Computed values

Q: What does r2SCAN give for Cu2MnGaSe4 [I-42m]?
A: The one-dimensional r.m.s. amplitude of vibration of copper atoms at 0 K is 0.052 angstrom, the one-dimensional r.m.s. amplitude of vibration of manganese atoms at 0 K is 0.050 angstrom, the one-dimensional r.m.s. amplitude of vibration of gallium atoms at 0 K is 0.045 angstrom and the one-dimensional r.m.s. amplitude of vibration of selenium atoms at 0 K is 0.044 angstrom.

Q: What does r²SCAN+U give for Ba2CaCuMn2F14 [C2/c]?
A: The one-dimensional r.m.s. amplitude of vibration of barium atoms at 0 K is 0.039 angstrom, the one-dimensional r.m.s. amplitude of vibration of calcium atoms at 0 K is 0.048 angstrom, the one-dimensional r.m.s. amplitude of vibration of copper atoms at 0 K is 0.043 angstrom, the one-dimensional r.m.s. amplitude of vibration of manganese atoms at 0 K is 0.041 angstrom and the one-dimensional r.m.s. amplitude of vibration of fluorine atoms at 0 K is 0.066 angstrom.

Q: What does r2SCAN give for BeP2O6 [P2_1/c]?
A: The one-dimensional r.m.s. amplitude of vibration of beryllium atoms at 0 K is 0.060 angstrom, the one-dimensional r.m.s. amplitude of vibration of phosphorus atoms at 0 K is 0.041 angstrom and the one-dimensional r.m.s. amplitude of vibration of oxygen atoms at 0 K is 0.060 angstrom.

Task: estimate the r2SCAN result for CuBe2GaSe4 [I-42m].
Answer: one-dimensional r.m.s. amplitude of vibration of copper atoms at 0 K 0.049 angstrom, one-dimensional r.m.s. amplitude of vibration of beryllium atoms at 0 K 0.070 angstrom, one-dimensional r.m.s. amplitude of vibration of gallium atoms at 0 K 0.042 angstrom and one-dimensional r.m.s. amplitude of vibration of selenium atoms at 0 K 0.040 angstrom

Q: What does r2SCAN give for Sr2YRuO6 [P21/c]?
A: The one-dimensional r.m.s. amplitude of vibration of strontium atoms at 0 K is 0.042 angstrom, the one-dimensional r.m.s. amplitude of vibration of yttrium atoms at 0 K is 0.033 angstrom, the one-dimensional r.m.s. amplitude of vibration of ruthenium atoms at 0 K is 0.029 angstrom and the one-dimensional r.m.s. amplitude of vibration of oxygen atoms at 0 K is 0.059 angstrom.

Task: estimate the r²SCAN+U+rVV10 result for FeBr3 [R-3].
Answer: one-dimensional r.m.s. amplitude of vibration of iron atoms at 0 K 0.049 angstrom and one-dimensional r.m.s. amplitude of vibration of bromine atoms at 0 K 0.049 angstrom

Q: What does r2SCAN give for Sr3Al2WO9 [P-3m1]?
A: The one-dimensional r.m.s. amplitude of vibration of strontium atoms at 0 K is 0.038 angstrom, the one-dimensional r.m.s. amplitude of vibration of aluminum atoms at 0 K is 0.043 angstrom, the one-dimensional r.m.s. amplitude of vibration of tungsten atoms at 0 K is 0.025 angstrom and the one-dimensional r.m.s. amplitude of vibration of oxygen atoms at 0 K is 0.055 angstrom.

Q: What does r2SCAN give for Ho(SeO3)F [P2_1/c]?
A: The one-dimensional r.m.s. amplitude of vibration of holmium atoms at 0 K is 0.031 angstrom, the one-dimensional r.m.s. amplitude of vibration of selenium atoms at 0 K is 0.037 angstrom, the one-dimensional r.m.s. amplitude of vibration of oxygen atoms at 0 K is 0.060 angstrom and the one-dimensional r.m.s. amplitude of vibration of fluorine atoms at 0 K is 0.062 angstrom.